{"compound": "Ca6Al2O", "space_group": "C2/m", "method": "WC", "DOS within ~0.2 eV of E_F [states/eV per atom]": 0.834}
{"compound": "VAlO2", "space_group": "R-3m", "method": "r²SCAN", "remark": "doubtful: the cells may be in different spin or electronic states, so their differences needn't come from the stated change", "DOS within ~0.2 eV of E_F [states/eV per atom]": 0.566, "mean Fermi velocity ⟨v_F⟩ [10⁵ m/s]": 2.740}
{"compound": "Ba2CuO2F2", "space_group": "I4/mmm", "system": "+1.8% shear strain between [110] and [001]", "method": "TM", "DOS within ~0.2 eV of E_F [states/eV per atom]": 0.107}
{"compound": "C40 VSi2", "space_group": "P6222", "system": "-1% biaxial strain in the (11-20) plane", "method": "LDA", "DOS within ~0.2 eV of E_F [states/eV per atom]": 0.570, "energy relative to the unstrained structure [meV/atom]": 3.925, "⟨σ_∥⟩ (tension positive) [GPa]": -5.237}
{"compound": "HfVSi", "space_group": "P4/nmm", "method": "HSE", "DOS within ~0.2 eV of E_F [states/eV per atom]": 0.330}
{"compound": "Mg2Pd", "space_group": "I4/mmm", "system": "on the lattice of Ti2Pd", "method": "BEEF-vdW", "DOS within ~0.2 eV of E_F [states/eV per atom]": 0.340, "mean Fermi velocity ⟨v_F⟩ [10⁵ m/s]": 8.395}
{"compound": "LaPd4Ag2", "space_group": "I4/mmm", "method": "mBEEF", "DOS within ~0.2 eV of E_F [states/eV per atom]": 0.400}
{"compound": "NbZrCu2", "space_group": "P4mm", "method": "MS-B86bl", "DOS within ~0.2 eV of E_F [states/eV per atom]": 0.443, "mean Fermi velocity ⟨v_F⟩ [10⁵ m/s]": 4.550}
{"compound": "V4Mo", "space_group": "R-3m", "system": "at 12 GPa", "method": "LDA", "DOS within ~0.2 eV of E_F [states/eV per atom]": 1.290}
{"compound": "Ti4ZnC2P", "space_group": "P-6m2", "method": "r²SCAN", "DOS within ~0.2 eV of E_F [states/eV per atom]": 0.574}
{"compound": "SrIr5", "space_group": "P6/mmm", "method": "GGA-PBEsol", "DOS within ~0.2 eV of E_F [states/eV per atom]": 1.383, "arithmetic mean of the Voigt and Reuss shear moduli [GPa]": 78.83, "polycrystalline Young's modulus (Hill) [GPa]": 211.7, "elastic stiffness constant C11 [GPa]": 286.1, "elastic stiffness constant C12 [GPa]": 163.8, "elastic stiffness constant C13 [GPa]": 175.5}
{"compound": "In3Se2S2", "space_group": "C2/m", "method": "LDA", "DOS within ~0.2 eV of E_F [states/eV per atom]": 0.196}
{"compound": "La2Ag4ZnIn3", "space_group": "Amm2", "system": "+4.5% shear strain between [100] and [010]", "method": "r²SCAN", "remark": "doubtful", "DOS within ~0.2 eV of E_F [states/eV per atom]": 0.602}
{"compound": "MgNiZn", "space_group": "Imma", "system": "on the lattice of MgIrZn", "method": "optB86b-vdW", "DOS within ~0.2 eV of E_F [states/eV per atom]": 0.451}
{"compound": "KTlGe", "space_group": "P-6m2", "method": "LDA", "DOS within ~0.2 eV of E_F [states/eV per atom]": 0.143}
{"compound": "Mn2AuGe", "space_group": "P4/mmm", "method": "HSE", "DOS within ~0.2 eV of E_F [states/eV per atom]": 0.257, "spin polarization near E_F [%]": 3.04, "maximum atom-resolved spin moment [μ_B]": 4.433}